First-principles data

2H-aluminum nitride, point defect Cl_N, neutral, Cl relaxed off the site
functional: r2SCAN + T-matrix
remark: not checked against measurements; the change in the bonds probably reaches beyond the atoms calculated
frequency of resonant phonon scattering: 3.3 THz

Ag diffusion along the Σ5 (310)[001] symmetric tilt grain boundary in fcc Cu
functional: RPBE
remark: the same calculation in r2SCAN missed its lab check
substitutional Ag energy relative to the most stable Ag site there: 0.00 eV
energy of the Ag_Cu–V_Cu pair relative to the most stable Ag state there: 0.47 eV
Ag interstitial(cy) energy relative to the Ag ground-state configuration there: 0.23 eV

α-cristobalite SiO2(101) with 2.4 OSiMe3 and 2.4 OH per nm², surface Si atom (bonded to O and 2 C, and to O of the adsorbate; 1.2 Å below the adsorbate-free surface's top heavy atom) beside reacted butanal (turned into C5H11O (with CH3 from the slab, on Si)), coverage 0.61 per nm²
functional: r2SCAN on r2SCAN+rVV10 geometries
remark: one of several forms of this termination; other products may be lower
Bader atomic charge q(Si) in the electronic ground state: 3.01 e
Bader charge of Si with the core hole (hole charge included): 2.62 e

amorphous In-Ga-Zn oxide (In:Ga:Zn = 4:2:3), H atom (neighbours Zn at 1.65 Å (which has 3 O), Ga at 1.85 Å (3 O); nearest O at 2.50 and 2.54 Å) at an O vacancy holding one H (charge -1; as H on metal; the missing O was bonded to 1 In, 1 Ga and 1 Zn; nearest metals Ga at 1.4 Å, In at 1.8 Å, Zn at 2.2 Å, In at 3.2 Å and Zn at 3.3 Å)
functional: r²SCAN
remark: such values missed their lab check, which had only other elements; a learned potential made the glass; it may ionize in a larger cell; metals trap two of the electrons, and in HSE06 such forms are almost never as stable as charge +1
C_Q (e²qQ/h) of ²H: 0.053 MHz
η_Q: 0.56

P42/nmc tetragonal modification of HfO2, clamped to the polar phase's (101) plane at +2% biaxial strain, in its own lowest orientation
functional: PBEsol
remark: not checked against measurements; the tetragonal cell is distorted, and is tetragonal only on average
calculated VBM–CBM gap: 4.6 eV

RhF(NH2)⁻ formation by electron attachment to gas-phase RhF2(NH2) with loss of a neutral fluorine atom
functional: PBE0-D3(BJ)//ωB97X-D3(BJ)
remark: not checked against measurements; a ground state's spin is unsure
thermochemical reaction threshold ΔE(0 K): 1.57 eV

the aqueous cleavage of the Ge-S bond of GeH2(OH)-SGeH3 (a cluster model of GeS2) by acid hydrolysis with H3O⁺, 3 further explicit waters, etchant at 1 mol/L, direct path with no adduct
functional: PBE0-D3(BJ)/SMD//B3LYP-D4
remark: this method missed its lab check; probably too high, as the hydronium must stay beside the bond
G_rel of the reactant complex (RC) at 25 °C, with the infinitely separated reactants set to zero: 20.2 kJ mol⁻¹
G_rel of the TS (Ge–O formation + Ge–S scission + 2 H transfers, 25 °C, zero at isolated reactants): 96.4 kJ mol⁻¹
relative Gibbs energy of the post-reaction complex (25 °C, separated reactants as zero): 52.5 kJ mol⁻¹

the reaction CH3NHCH2* → CH3NHCH* + H* on Ir(111)
functional: harmonic transition-state theory on r2SCAN+rVV10//rev-vdW-DF2
remark: the same calculation in rev-vdW-DF2 missed its lab check on barriers
log10 of the forward rate coefficient in s⁻¹ at 200 °C: 10.0
log10 of the forward rate coefficient in s⁻¹ at 300 °C: 10.5
log10 of the forward rate coefficient in s⁻¹ at 400 °C: 10.9
log10 of the reverse rate constant in s⁻¹ at 300 °C, per site at unit coverages: 7.2